First-principles data

Crystal; Space group; System; Theory; Remark; Result
La3Ag3In; P-1; (010) slab, 11.2 Å slab; vdW-DF3-opt1; -; electron work function 3.05 eV
Zr2VNi3; R-3m; neutral Zr-on-V antisite, 24-atom cell; r²SCAN; -; "average displacement of first-nearest-neighbor atoms away from the defect site 0.080 Å; displacement d_max of the most displaced host atom 0.080 Å"
GeSi7; I-42m; Al on the Si site (Al_Si) (site 2 of 3), on 1 of 28 sublattice sites; AM05; doubtful: it includes the strain energy of another functional's geometry; substitution energy 1.02 eV
VRh; P2/m; (001) surface, 13.0 Å film; GGA-PBEsol; -; surface formation energy 2.65 J m⁻²